DFT results

[DFT (r2SCAN)] pristine Mo(110) after an uptake of 4.8 Cl atoms nm⁻², recoil ejection of MoCl from the surface, kick along the outward normal to the group MoCl as a whole with ligands that it shared with its neighbours, which has 10 Mo-Mo, 1 Mo-Cl and 2 Cl-Mo bonds to the surface and whose Mo lies 1.82 Å below the highest atom, 0.84 nm² cell at 0 K: mean d_Mo-Mo to the surface prior to the kick = 2.92 Å, d(Mo–Cl) for the bond to the surface before the kick = 2.63 Å, ⟨d(Cl-Mo)⟩ to the surface before the kick = 2.52 Å, intragroup Mo-Cl bond length before the kick = 2.64 Å, pre-recoil total Bader charge of the fragment = -0.35 e, Bader effective charge of the struck molybdenum atom before momentum transfer = 0.25 e